DFT results

| crystal | space group | functional | result |
|---|---|---|---|
| CsCO$_{2}$F | P2$_{1}$/m | r²SCAN | electrons per atom (filled shells, Cs 5p) 6.0; band centre from the valence band top (filled shells, Cs 5p) -5.57 eV; electrons per atom (filled shells, C 2p) 1.5; band centre from the valence band top (filled shells, C 2p) -5.43 eV; electrons per atom (filled shells, O 2p) 4.7; band centre from the valence band top (filled shells, O 2p) -2.45 eV |
| SnAg$_{2}$Rb$_{2}$Te$_{4}$ | Fmm2 | r²SCAN+rVV10 | electrons per atom (filled shells, Sn 5p) 2.3; electrons per atom (filled shells, Te 5s) 1.8; band centre from the valence band top (filled shells, Te 5s) -10.82 eV; electrons per atom (filled shells, Te 5p) 4.7; band centre from the valence band top (filled shells, Te 5p) -2.12 eV |